Crystal, Symmetry, Case, Functional, Remark, Result
"AB-type thermal ALD process for Ru on Ru(10-15) (A = Ru(acac)2(CO)2, B = H2O)", -, "doses: 10 Pa for 2 s then 100 Pa for 10 s, with 5 s purges, acac: acetylacetonate", a mean-field microkinetic model on r²SCAN+rVV10//rev-vdW-DF2 (worse than guessing on published processes), "this model missed its lab check; every site acts as a step edge in the model; the precursor already loosens a ligand as it lands; the model has no sink for the precursor's carbon, so any that stays limits growth; no sign that the precursor is stable", upper temperature limit of the ALD window (scanned from 50 to 400 °C) 400 °C
a-InGaZnO4 at a low density of 5.24 g/cm³, -, "O atom (bonded to 1 Ga and 2 Zn; 3.83 Å from the defect) at an O vacancy holding one H (charge +1; as H on metal; the missing O was bonded to 2 In, 1 Ga and 1 Zn; nearest metals Ga at 1.8 Å, Zn at 2.0 Å, In at 2.5 Å, In at 3.1 Å and In at 3.7 Å)", LAK on r²SCAN geometries, such values missed their lab check; a learned potential made the glass, ¹⁷O quadrupolar coupling constant C_Q 4.44 MHz
wurtzite-type GaN with calcium substituted on 8.33% and silicon on 8.33% of the cation sites, -, "fully relaxed, single Ga40Ca4Si4N48 SQS", r²SCAN+rVV10, -, average Bader charge of Ga 1.66 e; average Bader charge of Ca 1.44 e; average Bader charge of Si 3.12 e; average Bader charge of N -1.76 e
"tricarbonyl(2,3-dimethylbutadiene)ruthenium adsorbed on hydroxylated monoclinic HfO2(-111), with 2.3 terminal OH and 2.3 bridging OH per nm²", -, "coverage 0.76 per nm², intact", r²SCAN+rVV10, -, shortest O-Hf bond length between adsorbate and surface 2.48 Å; largest change in Ru–C bond distance upon adsorption -0.024 Å; largest change in C–O bond distance upon adsorption 0.012 Å
Ruddlesden-Popper-type Sr2TiO4, -, "(001) thin film, +0.5% in-plane biaxial strain, I4/mmm, ideal Ruddlesden-Popper setting with a ≤ b", PBEsol on r²SCAN+rVV10 geometries, this method missed its lab check, high-frequency dielectric constant along a 5.12; electronic dielectric constant ε∞ along b 5.12; optical dielectric constant along the c axis 4.82
reaction Mo(CH2CHCH2)Cp(CO)2* → Mo(CH2CHCH2)(CO)2* + (Cp)* on Mo(110) precovered with 2.9 CH2CHCH2 per nm², -, surface cell area 1.75 nm², r²SCAN+rVV10//rev-vdW-DF2, "the same calculation in rev-vdW-DF2 missed its lab check on clean surfaces' barriers; the layer rearranges into a higher form than its reference, and a lower one may exist; an adsorbed state may be short-lived; the search may have missed a lower arrangement of the layer; a lower path may have been missed; only an estimate, as no saddle converged; DFT didn't follow the whole path", "ETS − EIS, with the adsorbed reactant as initial state 3.12 eV"
W(110) (clean surface), -, "reaction TaCl5 → TaCl4* + Cl* at a full inhibitor layer of (dimethylamino)trimethylsilane (bound by SiMe3(NMe2) → SiC5H14N* + ½ H2; 2.0 per nm²), 1.48 nm² supercell, gas pressure 10 Pa", transition-state theory on rev-vdW-DF2//r²SCAN+rVV10, "not checked against measurements; from a constrained structure, not a true saddle; the inhibitors move aside, over an unknown barrier; the top may be a constrained point on the way into the layer; with estimated vibrations", "lg(r_net / s⁻¹) per site, competing pathways excluded, T = 250 °C 1.6; lg(r_net / s⁻¹) per site, competing pathways excluded, T = 400 °C 1.1; lg(r_net / s⁻¹) per site, competing pathways excluded, T = 550 °C 0.9"
α-cristobalite SiO2(101) slab with single (Q3) silanols at a coverage of 4.9 nm⁻², -, "C atom (in C6H17HfN2O2; bonded to 3 H and N; one of 2 alike) of the adsorbed product of the step O-Hf(NEtMe)3* + H2O2 → O-Hf(NEtMe)2(OOH)* + HNEtMe (earlier: Hf(NEtMe)4 binds at O-H and loses NEtMe as HNEtMe), areal coverage of 0.61 per square nanometer", r²SCAN ΔSCF on r²SCAN+rVV10 geometries, "its lab check passed, but had no case like this; the product may have lower forms", C 1s core-electron binding energy (CEBE) from the adsorbate-free substrate's vacuum level on a scale anchored to one measured line 290.62 eV
formation of the AsF4⁺/F⁻ ion pair in electron collisions with free AsF5 molecules, -, -, r²SCAN-D4//ωB97X-D3(BJ), not checked against measurements, thermodynamic threshold (T = 0 K) 10.51 eV
interstitial H near the pseudomorphic Al0.25Ga0.75N/GaN(0001) interface, -, "0.1 Å into the Al0.25Ga0.75N from interface 2, the N face, (000-1), of GaN against Al0.25Ga0.75N, bonded to 1 Ga + 1 N at charge +1, bonded to 1 Al + 2 Ga at charge -1", hybrid DFT (HSE06), one site in one model; this method missed its lab check, effective U for charge state 0 -1.74 eV
Si2 adsorbed on the Al/Co-terminated CoAl(110) surface, -, -, RPBE//rev-vdW-DF2, the same calculation in rev-vdW-DF2 missed its lab check, reaction energy of formation from gaseous SiH4 and gaseous H2 -0.83 eV
W(110)/a-Al2O3/W(110) stack with 6.2 extra O atoms per nm², -, model's only Al atom bonded to three O and two W in the amorphous Al2O3 in a stack, PBEsol on r²SCAN geometries, "atoms' shifts narrowly missed their lab check; one small model of the interface; the stack has a lower, rebuilt form; the shift's zero is unsure by a few tenths of an eV; the frozen core made Al's shifts 12% off in test molecules", initial-state Al 2p binding-energy shift (relative to the mean line 3 to 5.5 Å from the metal in the amorphous Al2O3) -0.48 eV
CF3COOH adsorbed on the amorphous Al2O3 surface carrying 7.2 OH per square nanometre, -, "coverage 0.90 per nm², reacted: split into C2O2F3 (on Al) and H (on O), 1 O-H bond opened", RPBE-D3//r²SCAN+rVV10, "not checked against measurements; one small patch, and a learned potential made the glass; the surface is metastable, as it has a lower form; other products may be lower", "energy of reactive adsorption from the gas phase, negative for exothermic adsorption -1.40 eV"
bcc Mo(110) / Si-terminated fluorite NiSi2(111) junction, -, "stacking from bottom to top, 15:8 coincidence cell, strain ≤ 1.7%, close-packed rows rotated by 5° from one crystal to the next", DFT (r2SCAN), an idealized interface, vertical spacing between the top Mo plane and the bottom NiSi2 plane 2.05 Å; minimum Mo–Si distance across the lower Mo/upper NiSi2 interface 2.40 Å; minimum Mo–Ni distance across the lower Mo/upper NiSi2 interface 2.83 Å
Σ3 (112)[1-10] symmetric tilt grain boundary in fluorite CoSi2, -, -, RPBE, not checked against measurements; may include another fault beside the boundary; a lower structure may exist, GBE (grain boundary energy) 0.570 J/m2
Ga2O3 in the amorphous phase, -, "O atom (of a hydroxyl; neighbours Ga at 1.89 Å (which has 4 O), Ga at 1.99 Å (5 O); H at 0.985 Å; 0.98 Å from the defect) at interstitial H (charge +1; as a hydroxyl; nearest metals Ga at 2.4 Å, Ga at 2.5 Å, Ga at 2.8 Å, Ga at 3.3 Å and Ga at 3.3 Å)", LAK on r²SCAN geometries, "such values missed their lab check; a learned potential made the glass; includes a lasting rearrangement of the glass; the sign means little, as η is near 1", ¹⁷O quadrupolar coupling constant C_Q -5.96 MHz; η (EFG) 0.98
gas-phase reaction Ni(EtCp)2 → Ni(EtCp) + EtCp, -, -, ωB97M-V//PBE0-D3(BJ), not checked against measurements, bond dissociation enthalpy (BDE) at 298 K 336.5 kJ/mol; Gibbs free energy change of the reaction at 298 K and 1 bar 275 kJ/mol; Gibbs free energy change of the reaction at 500 K and 1 bar 232 kJ/mol; Gibbs free energy change of the reaction at 700 K and 1 bar 190 kJ/mol
γ-InSe, R3m, "C on Se's site, on the 3a site with 3 In neighbours at a mean 2.65 Å", hybrid DFT (HSE06), a further charge may be stable, highest thermodynamically stable charge state 0.00 e; lowest thermodynamically stable charge state -1 e
"Si(100)-(2×1), with one H on each dimer atom", -, "etch step (*Si)2(*SiH)SiCl + Cl2(g) → (*Si)2SiCl2 + *SiHCl (Cl2 breaking the Si-Si dimer bond), 1.18 nm² cell", rev-vdW-DF2//r²SCAN+rVV10, not checked against measurements, E_ads of the reactant prior to reaction (more negative = stronger binding) -0.29 eV; E(product) − E(separated reactants) -3.13 eV
an O vacancy in amorphous In-Zn oxide (In:Zn = 1:2), -, "156-atom sample no. 2, Fermi level at the conduction band minimum, against ½O2", HISS, a learned potential made the glass; not checked against measurements; corrected for the glass's own relaxation, "E_form,min + E_mig (long-range), charge +2 3.68 eV"
polar orthorhombic (Pca21) Hf0.5Zr0.5O2 with Ge on 6.25% of the cation sites and Ti on 6.25% of the cation sites, -, "stress-free, one quasi-random Hf14Zr14Ge2Ti2O64 cell, single domain, axis 1 the long one and 3 along the polarization as counted from fluorite", DFT (PBEsol), not checked against measurements; functionals disagree widely, "d33,f with in-plane substrate clamping, along c -5.49 pm/V"
diamond (C), -, "F_C defect, total magnetic moment 1 μB for q = +2 and 0 μB for q = +1", HISS, may be a broken-symmetry spin state; such values missed their lab check, "lattice relaxation energy in charge state +2, starting from the relaxed structure of charge state +1 0.28 eV; SHR in charge state +2, from the geometry of charge state +1 5.5; ħω_eff, charge state q = +2, along the +2/+1 configuration coordinate 51 meV; lattice relaxation energy in charge state +1, starting from the relaxed structure of charge state +2 0.28 eV; SHR in charge state +1, from the geometry of charge state +2 4.2; ħω_eff, charge state q = +1, along the +2/+1 configuration coordinate 68 meV"
hafnon (HfSiO4), -, "V_Hf defect, charge +2, spin 1, about C2 symmetry, nucleus: Si with 4 O at 1.60 to 1.70 Å, 1.7 Å from the atom with the most spin, mean of 2 alike", hybrid DFT (HSE06), the state is in doubt; the isotropic part lacks core polarization, weakest principal silicon-29 hyperfine coupling 14.7 MHz; ²⁹Si A-tensor principal component of second-largest magnitude 16.1 MHz; ²⁹Si principal hyperfine coupling constant of largest magnitude 16.7 MHz
the aqueous cleavage of the Si-N bond of SiH(NH2)2-NHSiH3 (a cluster model of hydrogen-rich nitride or polysilazane) by H3PO4, -, "3 further explicit waters, etchant at 1 mol/L, an alternative to the lowest path found, associative path", PBE0-D3(BJ)/SMD//B3LYP-D4, this method missed its lab check; ωB97M-V's Si-N barriers are far below those from measured etch rates, Gibbs energy of activation at 25 °C taken as the largest increase from the reactants or any preceding minimum 32.1 kJ/mol
gas-phase reaction ScCp2(tBu) → ScCp2 + tBu, -, -, ωB97M(2)//PBE0-D3(BJ), not checked against measurements, bond dissociation enthalpy (BDE) at 298 K 217.5 kJ/mol
zinc-blende GaAs, F-43m, "H on As's site, charge +2, H relaxed off the site, no free-carrier scattering, 1e20 defects/cm³, 300 K, relaxation-time approximation", PBEsol (partly with r²SCAN force constants) + T-matrix and Boltzmann transport, "the same calculation in r2SCAN missed its lab check on dopants that give free carriers; the defect's scattering is probably a little low; rough, as an atom is too loosely held to be harmonic", frequency below which phonons carry 50% of the heat 1.8 THz; phonon mean free path at 50% cumulative thermal conductivity 27 nm
clean C54-TiSi2(001), -, "O atom (in CO; bonded to C) of reacted CoCp(CO)2 (split into C5H5Co (on Si and Ti), CO (on Ti) and CO (on Si and Ti)), areal coverage of 0.64 per square nanometer", RPBE ΔSCF on r²SCAN+rVV10 geometries, "not checked against measurements; the thin slab distorts; the surface is metastable, as it has a lower form; other products may be lower", "core-level O 1s binding-energy shift (relative to O bonded to C in gaseous CoCp(CO)2, after adding the adsorbate-free surface's work function) -3.08 eV"
amorphous indium gallium zinc oxide with an atomic ratio of In:Ga:Zn = 1:1:2, -, "Ga atom (bonded to 4 O at 1.82 to 1.88 Å), quenched, defect-free, sample ID 6", LAK on r²SCAN geometries, such values missed their lab check; a learned potential made the glass, ⁷¹Ga quadrupolar coupling constant C_Q -13.1 MHz
cubic Sc2O3, -, "V_Sc-H_i associate, charge -2, on the Sc site with 6 O at 2.08 to 2.16 Å, atom: Sc with 6 O at 1.99 to 2.22 Å, 3.2 Å from the defect", PBEsol ΔSCF on r²SCAN geometries, "such values missed their lab check, which had only other elements", Sc 2p XPS chemical shift vs. the equivalent site in the defect-free crystal -0.80 eV; Sc 2p binding energy minus its site-averaged value in the defect-free lattice -0.74 eV
RuAl(110) (clean surface), -, "surface Ru atom (bonded to 6 Al and 4 Ru, and to 2 Cl of the adsorbate; 0.2 Å above the adsorbate-free surface's top heavy atom) beside reacted SiCl4 (split into Cl2Si (on Ru) and 2 × Cl (on Al and Ru)), areal coverage of 1.00 per square nanometer", r²SCAN ΔSCF on r²SCAN+rVV10 geometries, "its lab check passed, but had no case like this; its calibration, in a metal, may not carry over; other products may be lower", "binding energy of the Ru 3d5/2 photoemission line (zero at the Fermi level, calibrated using one measured line) 278.87 eV"
Cp adsorbed on Mo/N-terminated β-Mo2N(001), -, -, r²SCAN+rVV10//rev-vdW-DF2, the same calculation in rev-vdW-DF2 missed its lab check, reaction energy of formation from gaseous CH4 and gaseous H2 4.45 eV
ionizing collision of an electron with a free RhH molecule yielding Rh + H⁺ + 2e, -, -, B2GP-PLYP-D3(BJ)//ωB97X-D3(BJ), not checked against measurements; a ground state's spin is unsure; an atom's spin-orbit lowering may be too small, thermodynamic threshold (T = 0 K) 16.34 eV